Ti3Fe2Pt (P4/mmm) by HSE06 (remark: doubtful: it includes the strain energy of another functional's geometry) → ΔE_f -0.26 eV atom⁻¹
InGa3Al2As2Sb4 (P1), P1 order with 36% unlike pairs by PBE0 (remark: doubtful: it includes the strain energy of another functional's geometry) → energy relative to the P1 ordering with 50% unlike pairs 6.813 meV per atom
Pd8Se7S (P1), under an applied pressure of 4.5 GPa by r2SCAN (remark: doubtful: the average over energy may be far from the value at the Fermi level itself, and can even change the other way) → average DOS within approximately ±0.4 eV of the Fermi level 0.303 states/eV per atom
Li4HfS4 (I-42m) by TASK → hole effective mass (harmonic mean over directions) 1.675 mₑ
HfAlNbN3 (P-3m1), P-3m1 ordering, 0% unlike pairs by r2SCAN → ΔE_f -1.40 eV atom⁻¹
Fe2In (P-3m1), fixed Fe2Al cell by revTPSS → average DOS within approximately ±0.2 eV of the Fermi level 0.466 states/eV per atom, average v_F 5.221 10⁵ m/s, degree of spin polarisation around E_F -29.88 %, largest single-site spin moment (m_max) 2.260 Bohr magnetons
MoRuIrO6 (P-3m1), P-3m1 ordering, 33% unlike pairs by MACE-MPA-0 (machine-learned potential) (remark: not the ground state) → aggregate shear-wave velocity V_S 3.598 km s⁻¹, θ_D^el 554.7 K
RbGaHf2O6 (P4/mmm) by HSE06 → computed minimum direct energy gap 3.514 eV
Ba3Ag3Cd2InGe6 (F222), +1.12% shear strain between [010] and [100] by r2SCAN → nearest-neighbor distance averaged over all atoms 2.825 Å, min. In–1NN distance 2.780 Å, longest center-to-vertex distance in the In coordination polyhedron 2.797 Å
Ba2FeNi3P8 (P-4m2) by HLE17 → magnetic moment per atom 0.16 μB/atom
In4AlP3As2 (I-4m2), fixed In4AlP3Sb2 cell by HSE06 → computed minimum direct energy gap 0.812 eV
Ti3TaNb2GeSi2 (Amm2) by PBEsol → ΔE_f -0.67 eV atom⁻¹
Eu2NiCuAs2 (P-6m2) by MACE-MPA-0 (machine-learned potential) → ΔE_f -0.87 eV atom⁻¹
LuTaS4 (P2/m) by r2SCAN+D3(BJ)+SOC → V/N 22.1 Å^3/atom
HfZr5S6 (P-62m) by SevenNet-0 (machine-learned potential) → lowest ω_opt(Γ) (< 0 if imaginary) -99.84 1/cm
wurtzite-stannite copper zinc silicon selenide, under an applied pressure of 1.5 GPa by HSE06 → E_onset (α = 10 μm⁻¹) 3.295 eV, optical reflectance for 589 nm light 24.36 %, index of refraction at 589 nm 2.949, k at 589 nm 0.038, index of refraction at 193 nm 2.623, k at 193 nm 1.562
Au2InPd7Sn2 (Cm), fixed Au2AgPd7Sn2 cell by HSE03+SOC → computed VBM–CBM gap 0.00 eV
Pd5Ni4 (Immm) by EV93 → computed VBM–CBM gap 0.00 eV
W2GaC (P63/mmc) by r2SCAN → incompressibility 223 GPa
W2PtCo2Si4 (P3m1) by PBEsol → ΔE_f -0.19 eV atom⁻¹
V3Co7 (C2/m), under biaxial strain of +0.5% in the (100) plane by PBEsol → V/N 10.7 Å^3/atom
Pd2AlSn (P21/c), -2.4% axial strain in the [001] direction by r2SCAN (remark: doubtful) → strain energy per atom 3.482 meV per atom
Sc2NiC4 (Ibam) by PBEsol → average DOS within approximately ±0.4 eV of the Fermi level 0.262 states/eV per atom
Ru4CoIr7 (C2), -3.6% axial strain in the [010] direction by r2SCAN+rVV10+SOC → average DOS within approximately ±0.4 eV of the Fermi level 0.938 states/eV per atom